DFT results

Fe4SnAs12 in Im-3 | DFT (r2SCAN) | average Bader charge of Fe: 0.38 e | average Bader charge of Sn: 0.77 e | average Bader charge of As: -0.19 e
V3MnAl2 in P4mm | DFT (r2SCAN) | average Bader charge of V: 0.17 e | average Bader charge of Mn: -0.62 e | average Bader charge of Al: 0.06 e